Calculated properties

compound, symmetry, system, functional, remark, "orbital MR (B ⊥ I, Bλ = 100 T nm, three-axis average) [%]", "orbital MR (B ⊥ I, Bλ = 1000 T nm, three-axis average) [%]", "longitudinal orbital magnetoresistance Δρ/ρ at Bℓ = 100 T nm, averaged over three axes [%]", "longitudinal orbital magnetoresistance Δρ/ρ at Bℓ = 1000 T nm, averaged over three axes [%]"
YCuIn, P-62m, r2SCAN structure, LAK + Boltzmann transport with a constant mean free path, not checked against measurements, 1.3, 34, 0.67, 14
LaSn, Cmcm, "r2SCAN structure, axes c < a < b", r²SCAN with spin–orbit coupling + Boltzmann transport with a constant mean free path, not checked against measurements, 1.2, 38, 0.55, 21
C14 SrMg2, -, r2SCAN-optimized geometry, PBEsol + Boltzmann transport with a constant mean free path, not checked against measurements, 5.9, 110, 2.3, 27
Ga1 Hf1 Pt1, No. 190, r2SCAN-optimized geometry, PBEsol + Boltzmann transport with a constant mean free path, not checked against measurements, 2.1, 65, 0.95, 25
Ni2In-type Zr2Al, -, r2SCAN-optimized geometry, PBEsol + Boltzmann transport with a constant mean free path, not checked against measurements, 0.93, 34, 0.32, 9.1
B3 Co1 W3, No. 63, "relaxed using the r2SCAN functional, a the shortest axis and c the longest", PBEsol + Boltzmann transport with a constant mean free path, not checked against measurements, 4.3, 93, 2.2, 31
HfCuSi2, P4/nmm, r2SCAN structure, r²SCAN with spin–orbit coupling + Boltzmann transport with a constant mean free path, not checked against measurements, 2.3, 59, 1.1, 18
π-Mg3FeAl9Si5, -, r2SCAN-optimized geometry, PBEsol + Boltzmann transport with a constant mean free path, not checked against measurements, 2.7, 72, 1.3, 25
B2 ScRh, -, r2SCAN-optimized geometry, HSE06 + Boltzmann transport with a constant mean free path, not checked against measurements, 2.7, 63, 0.28, 2.4
LaNiC2, Amm2, "r2SCAN structure, axes a < b < c", PBEsol + Boltzmann transport with a constant mean free path, not checked against measurements, 0.42, 23, 0.27, 14
Ga1 Lu1 Ni1, No. 62, "r²SCAN geometry, b < a < c setting", HSE06 + Boltzmann transport with a constant mean free path, not checked against measurements, 2.1, 44, 1.2, 22
Ba1 Sn5, No. 191, r2SCAN-optimized geometry, r²SCAN with spin–orbit coupling + Boltzmann transport with a constant mean free path, not checked against measurements, 3.7, 82, 1.7, 21
As1 In1 Pt5, No. 123, r2SCAN-optimized geometry, r²SCAN with spin–orbit coupling + Boltzmann transport with a constant mean free path, not checked against measurements, 1.1, 44, 0.32, 13
SrZn5, P6/mmm, r2SCAN structure, r²SCAN with spin–orbit coupling + Boltzmann transport with a constant mean free path, not checked against measurements, 2.6, 59, 0.99, 17
Ta2Be17, R-3m, r2SCAN structure, r²SCAN with spin–orbit coupling + Boltzmann transport with a constant mean free path, not checked against measurements, 1.6, 43, 1.0, 34
Heusler Au2ZrIn, No. 225, r2SCAN-optimized geometry, LAK + Boltzmann transport with a constant mean free path, not checked against measurements, 0.35, 8.2, 0.35, 7.5
Li2CdPb, F-43m, r2SCAN structure, HSE06 + Boltzmann transport with a constant mean free path, not checked against measurements; the lattice has imaginary phonons at 295 K in one or more functionals, 4.2, 160, 3.6, 73
Lu1 Pd2 Sn1, No. 225, r2SCAN-optimized geometry, HSE06 + Boltzmann transport with a constant mean free path, not checked against measurements, 1.2, 33, 0.80, 21
Ge2 Li7, No. 65, "r2SCAN-relaxed structure, c < a < b", r²SCAN with spin–orbit coupling + Boltzmann transport with a constant mean free path, not checked against measurements, 0.96, 42, 0.40, 19
Au4 Lu1, No. 87, r2SCAN-optimized geometry, PBEsol + Boltzmann transport with a constant mean free path, not checked against measurements, 1.1, 33, 0.78, 20
Ni12 P7 Zr2, No. 174, r2SCAN-optimized geometry, r²SCAN with spin–orbit coupling + Boltzmann transport with a constant mean free path, not checked against measurements, 2.3, 65, 0.69, 14
La1 Mg1 Rh1, No. 62, "r²SCAN geometry, b < a < c setting", r²SCAN + Boltzmann transport with a constant mean free path, not checked against measurements, 4.0, 61, 1.7, 26
In1 Lu1 Pt1, No. 189, r2SCAN-optimized geometry, PBEsol + Boltzmann transport with a constant mean free path, not checked against measurements, 3.1, 54, 1.2, 19
Ca3Ir4Si4, I-43m, r2SCAN structure, HSE06 + Boltzmann transport with a constant mean free path, not checked against measurements, 2.2, 63, 1.5, 28
Co1 P1 W1, No. 62, "r²SCAN geometry, b < a < c setting", r²SCAN + Boltzmann transport with a constant mean free path, not checked against measurements, 2.1, 49, 0.86, 16
B1 Lu1 Ni4, No. 191, r2SCAN-optimized geometry, LAK + Boltzmann transport with a constant mean free path, not checked against measurements, 2.9, 57, 1.6, 27
CsCl-type CaHg, Pm-3m, r2SCAN structure, r²SCAN + Boltzmann transport with a constant mean free path, not checked against measurements, 1.5, 29, 0.28, 4.3
A15 Mo3Si, Pm-3n, r2SCAN structure, r²SCAN with spin–orbit coupling + Boltzmann transport with a constant mean free path, not checked against measurements, 1.6, 35, 0.18, 2.5
Cr1 P2, No. 12, "crystal structure from r²SCAN, cell edges b, c, a in order of increasing length", LAK + Boltzmann transport with a constant mean free path, not checked against measurements, 0.32, 22, 0.11, 5.0
Al4 La1, No. 139, r2SCAN-optimized geometry, r²SCAN with spin–orbit coupling + Boltzmann transport with a constant mean free path, not checked against measurements, 1.6, 36, 0.65, 14
Ca1 Li1 Sn1, No. 187, r2SCAN-optimized geometry, r²SCAN with spin–orbit coupling + Boltzmann transport with a constant mean free path, not checked against measurements, 1.6, 43, 0.14, 1.3
shandite Rh3Tl2S2, -, r2SCAN-optimized geometry, PBEsol + Boltzmann transport with a constant mean free path, not checked against measurements, 0.42, 16, 0.42, 14